Simulation summary

We ran LDA+SOC on HfThCl₈ (hafnium thorium chloride) (I4̄m2) (remark: doubtful: it includes the strain energy of another functional's geometry) and found that its energy of mixing from ThCl4 and HfCl4 in the I41/amd structure is 20.54 meV/atom.